First-principles data

We ran DFT-HSE06 on orthorhombic Ti$_2$MoC$_2$N [#44] and found that its calculated energy band gap is 0.00 eV.
We ran DFT-HSE06 on the (100) surface of PdGeBi [C2/m] (8.8 Å film) and found that its density of electronic states g(E) within roughly 0.2 eV on either side of the Fermi level is 0.297 states/eV per atom.
When monoclinic La$_2$PdIn$_2$ (010) [#12] (6.0 Å thick layer) is calculated with DFT-PBEsol, the workfunction is 3.19 eV.
We ran MACE-MPA-0 (machine-learned potential) on hexagonal Hf$_3$Pt$_2$NiAl$_3$ [#189] and found that its mean atomic volume is 17.0 Å³ per atom.
We ran PET-MAD-S 1.6 (machine-learned potential) on cubic RaPo (001) [#225] (14.6 Å thick layer) and found that its E$_{surf}$ is 0.27 J m⁻².
When NiPd3Au3In2 [Cm] is calculated with HSEsol, the mean atomic volume is 15.9 Å³ per atom.
We ran DFT-PBEsol on tetragonal NaAgC$_2$ [#123] and found that its static ε$_r$ is 6.2.
We ran DFT-HSE06 on the (110) surface of WMo9 [P4/mmm] (6.6 Å film) and found that its workfunction is 4.81 eV.
We ran rMS-RPBEl on tetragonal Ti$_3$Fe$_2$Ga (110) [#123] (6.2 Å thick layer) and found that its workfunction is 4.27 eV.
In the lab, undoped InN (P63mc) shows a band gap of 0.7 eV (300 K, direct). We ran HSE12 on Cr at the In position (CrIn) in wurtzite InN (1 of 24 replaced) (remark: doubtful: the moment doesn't fit the electron count, so bands are partly filled on this k-mesh) and found that its calculated maximum bandgap in the neighbourhood of the Fermi energy is 1.201 eV, its calculated HOMO-LUMO energy gap ΔE$_{HL}$ is 0.000 eV, its cell spin magnetic moment is 2 μ_B and its maximum local spin moment is 1.910 μ_B.
When tetragonal WCo$_3$Al$_2$ (110) [#123] (7.7 Å thick layer) is calculated with DFT (LDA) (remark: doubtful: it includes the strain energy of another functional's geometry), the E$_{surf}$ is 2.94 J m⁻².
We ran DFT-PBEsol on orthorhombic Y$_2$BiSbO$_8$ (010) [#65] (3.6 Å thick layer) and found that its E$_{surf}$ is 0.92 J m⁻².